Simulation summary

SrMgRh2Ga2 [P-3m1] by r²SCAN (remark: metallic, and in good metals electrons carry most of the heat) => B/G ratio 1.93, longitudinal elastic wave velocity (vl) 4.53 km/s, transverse wave speed cT 2.50 km/s, average acoustic velocity 2.79 km/s, Debye temperature θD 308 K, κph,min 0.73 W m⁻¹ K⁻¹
AgCrF₄ [Cmmm, no. 65] by r2SCAN+U => cell volume per atom 14.2 Å3/atom
La₂AgAu₄Si₃ [P-4m2, no. 115] by r²SCAN => Re(ε) at 633 nm 5.2, ε″(633 nm) 19
ordered Rb₀.₅Na₀.₅GaCl₄ [R-3, no. 148] by r2SCAN+rVV10 => rubidium electric field gradient (Vzz) -0.87 ×10²¹ V/m², Rb quadrupolar asymmetry parameter ηQ 0.00, Rb NQCC (absolute value) 2.80 MHz, highest pure quadrupole resonance frequency of rubidium 1.40 MHz, sodium electric field gradient (Vzz) -0.08 ×10²¹ V/m², Na quadrupolar asymmetry parameter ηQ 0.00
Sr₃Ag₄Sn₄ [Immm, no. 71] by r²SCAN => plasma frequency 3.94 eV, vF,rms 6.51 ×10⁵ m/s, figure of merit ρ0λ 21.2 ×10⁻¹⁶ Ω m², minimum plasma frequency 3.44 eV, ħω_p (max) 4.26 eV, ρλ product along the best axis 18.2 ×10⁻¹⁶ Ω m²
V4Si4O13 [P-1] by r2SCAN+U => VB1–VB2 splitting in the spin channel of the VBM 0.13 eV
ScTiCo₂ [P4/mmm, no. 123] by r²SCAN (remark: metallic, and in good metals electrons carry most of the heat) => B/G ratio 1.62, longitudinal elastic wave velocity (vl) 6.25 km/s, transverse wave speed cT 3.64 km/s, average acoustic velocity 4.04 km/s, Debye temperature θD 494 K, κph,min 1.3 W m⁻¹ K⁻¹
MnPd₂O₆ [P-31m, no. 162] by HSE => computed minimum direct band gap 3.09 eV
LaAgGa₂Al [I-4m2, no. 119] by r²SCAN => cell volume per atom 20.5 Å3/atom
LaP3O9 [C2221] by r²SCAN => energy separation between the two highest valence bands 0.00 eV
Cu₂ZnSI₂ [Cmc2₁, no. 36] by r2SCAN+rVV10 => Zn NQCC (absolute value) 24.3 MHz, highest pure quadrupole resonance frequency of zinc 7.00 MHz, sulfur electric field gradient (Vzz) 3.76 ×10²¹ V/m², S quadrupolar asymmetry parameter ηQ 0.71, S NQCC (absolute value) 6.31 MHz, highest pure quadrupole resonance frequency of sulfur 3.41 MHz
Ba2Pd7In12 [P-6] by r²SCAN => mean atoms-in-molecules (AIM) charge on Ba 1.25 e, mean atoms-in-molecules (AIM) charge on Pd -0.86 e, mean atoms-in-molecules (AIM) charge on In 0.30 e
TiAlGe [Cmcm, no. 63] by r²SCAN => cell volume per atom 15.7 Å3/atom
CsBa₂PuO₆ [P2₁/c, no. 14] by r2SCAN+U => on-site magnetic moment m_Pu 1.26 μB
V2Mo13 [P-1] by r²SCAN => V 3d contribution to N(EF) in states per eV per V atom 0.57, Mo 4d contribution to N(EF) in states per eV per Mo atom 0.37
Ba₂GaSn₃ [Cm, no. 8] by r²SCAN => bulk modulus B0 38 GPa